DFT results

diamond-cubic germanium, carbon substitutional next to a bismuth substitutional, at the measured lattice, charge 0, spin 1/2, about C3v symmetry, nucleus: Ge with 4 Ge at 2.45 to 2.46 Å, 5.88 Å from the atom with the most spin, mean of 3 alike by DFT-HSE06 (remark: the isotropic part lacks core polarization) => isotropic ⁷³Ge hyperfine coupling a -7.42 MHz, axial ⁷³Ge hyperfine coupling b (A∥ = a + 2b) -0.40 MHz
wurtzite GaN (P63mc), P on N's site next to interstitial Be, charge +1, spin 1/2, about Cs symmetry, nucleus: P with 1 Be at 2.09 Å and 4 Ga at 2.24 to 2.26 Å, part of the defect, 2.09 Å from the atom with the most spin by DFT-HSE06 (remark: this charge is never the stable one) => net spin on the atom (in its Voronoi cell) 0.039 electrons, net s spin on the atom (in its PAW sphere) 0.003 electrons, net p spin on the atom (in its PAW sphere) 0.004 electrons, net d spin on the atom (in its PAW sphere) 0.013 electrons
BH₃(ads) on Mo(321) with an initial acetylacetonate coverage of 1.8 per nm², 1.67 nm² cell, acac: acetylacetonate by rev-vdW-DF2 (remark: the layer has a lower arrangement that the search missed) => shortest bond from adsorbate B to surface Mo 2.35 Å, shortest bond from adsorbate H to surface Mo 1.90 Å, longest B-H bond length within the adsorbate 1.39 Å
amorphous In-Ga-Zn-O (In:Ga:Zn = 1:1:2), Zn atom (bonded to 4 O; 3.72 Å from the defect) at an O vacancy (charge +2; the missing O was bonded to 1 In and 2 Zn; nearest metals Zn at 2.0 Å, Zn at 2.4 Å, In at 2.7 Å, Ga at 3.1 Å and Ga at 3.5 Å) by HSE06 on r2SCAN geometries (remark: such values missed their lab check; a learned potential made the glass) => quadrupole coupling C_Q of ⁶⁷Zn 47.5 MHz
titanium disilicide (TiSi₂) (Cmcm, No. 63), isolated 1.58 nm thick (010) slab, 11 atomic layers, both faces Si-terminated and cut 1.99 Å above the next Ti layer, 300 K, current along [100], by projection on atomic spheres by DFT-r2SCAN => share of the ballistic conductance (layer 1 from the top, Si) 13.4 %, share of the ballistic conductance (layer 2 from the top, Ti) 19.5 %, share of the ballistic conductance (layer 3 from the top, Si) 1.6 %, share of the ballistic conductance (layer 4 from the top, Si) 1.2 %, share of the ballistic conductance (layer 5 from the top, Ti) 13.0 %, share of the ballistic conductance (layer 6 from the top, Si) 2.5 %
CH₃ on Co/Si-terminated CoSi(100) with preadsorbed acac (2.6 nm⁻²), 1.56 nm² cell, acac: acetylacetonate by rev-vdW-DF2 => shortest bond from adsorbate C to surface Co 2.05 Å, longest C-H bond length within the adsorbate 1.10 Å
bare monoclinic ZrO2(-111), C atom (bonded to 2 H, C and Al, and to Zr of the surface) of intact adsorbed AlEt3, coverage 0.75 per nm² by PBEsol ΔSCF on r2SCAN+rVV10 geometries (remark: not checked against measurements) => core-level C 1s binding-energy shift (relative to C bonded to 2 H, C and Al in gaseous AlEt3) -0.76 eV
amorphous Ga-Zn oxide (Ga:Zn = 1:1), Ga atom (bonded to 4 O; 2.52 Å from the defect) at an O vacancy (charge +2; the missing O was bonded to 3 Ga; nearest metals Ga at 1.8 Å, Ga at 2.2 Å, Ga at 2.5 Å, Zn at 2.9 Å and Zn at 3.8 Å) by LAK on r2SCAN geometries (remark: such values missed their lab check; a learned potential made the glass; includes a lasting rearrangement of the glass; the sign means little, as η is near 1) => quadrupole coupling C_Q of ⁷¹Ga 31.4 MHz